{"compound": "tetragonal Mo3Re", "space_group": "P4/mmm", "system": "Ta_Mo (next to 8 Mo), dopant: Ta, 8.33%", "method": "GGA-PBEsol", "D(E) averaged from about 0.4 eV below to about 0.4 eV above E_F [states/eV per atom]": 0.774}
{"compound": "monoclinic In2GaAlSe6", "space_group": "Cm", "system": "2D sheet, 2L", "method": "HSE06@PBE", "calculated minimum vertical band gap [eV]": 1.827}
{"compound": "orthorhombic ScTaAl2", "space_group": "Pmn21", "system": "(100) surface, 7.6 Å thick film", "method": "GGA-PBEsol", "calculated band gap E_g [eV]": 0.00}
{"compound": "tetragonal In3AsP2", "space_group": "P4mm", "system": "(110) surface, 11.3 Å thick film", "method": "GGA-PBE", "DOS at the Fermi level [states/eV per atom]": 0.435}
{"compound": "monoclinic Ge2BiSbTe5", "space_group": "Cm", "method": "HSE06 hybrid DFT", "calculated minimum vertical band gap [eV]": 0.387}
{"compound": "tetragonal Be3MgO4", "space_group": "I-42m", "system": "Cu_Mg, 1 out of 8", "method": "HSE06 hybrid DFT", "calculated largest gap near E_F [eV]": 3.538, "calculated highest occupied to lowest unoccupied eigenvalue gap [eV]": 3.350, "cell spin magnetic moment [μ_B]": 1, "largest local magnetic moment (spin contribution) [μ_B]": 0.748}
{"compound": "monoclinic CaCdCl4", "space_group": "C2/m", "system": "2D sheet, 2L", "method": "PBE+D3(BJ)", "mean nearest-neighbor separation [Å]": 2.678, "out-of-plane distance between the outermost atoms [Å]": 8.720, "average spacing between adjacent layers [Å]": 5.827}
{"compound": "cubic Ba2ZrNbO6", "space_group": "Fm-3m", "method": "GGA-PBE", "a-axis length [Å]": 8.345}
{"compound": "orthorhombic Pt3NiS4", "space_group": "Pmmm", "system": "(110) surface, 9.0 Å thick film", "method": "GGA-PBE", "VBM depth below vacuum [eV]": 5.41}
{"compound": "Ni2GeSi", "space_group": "Pmm2", "system": "(110) surface, 4.5 Å film", "method": "GGA-PBEsol", "γ_surf [J m-2]": 1.05}
{"compound": "tetragonal LaMnRuSi2", "space_group": "I-4m2", "system": "(100) surface, 8.1 Å thick film", "method": "GGA-PBEsol", "D(E) averaged from about 0.2 eV below to about 0.2 eV above E_F [states/eV per atom]": 0.627, "spin polarization near the Fermi level [%]": -0.73, "largest local magnetic moment (spin contribution) [μ_B]": 3.108}
{"compound": "orthorhombic PdNi3", "space_group": "Pmmm", "method": "MACE-MPA-0 (machine-learned potential)", "V/N [Å³ per atom]": 12.1}
{"compound": "rhombohedral K4ZnP2", "space_group": "R-3m", "system": "(11-20) surface, 8.4 Å thick film", "method": "GGA-PBEsol", "VBM depth below vacuum [eV]": 2.83}
{"compound": "wurtzite cadmium selenide", "space_group": "P63mc", "system": "(10-10) surface, 7.6 Å thick film", "method": "WC", "remark": "doubtful: it includes the strain energy of another functional's geometry", "γ_surf [J m-2]": 0.29}
{"compound": "MgCdZn2O4", "space_group": "P3m1", "system": "(11-20) surface, 6.7 Å film", "method": "PBEsol+D3(BJ)", "CBM depth below vacuum [eV]": 4.34}
{"compound": "FeBC", "space_group": "P63mc", "method": "GGA-PBEsol", "D(E) averaged from about 0.2 eV below to about 0.2 eV above E_F [states/eV per atom]": 0.455, "spin polarization near the Fermi level [%]": -26.33, "largest local magnetic moment (spin contribution) [μ_B]": 2.443}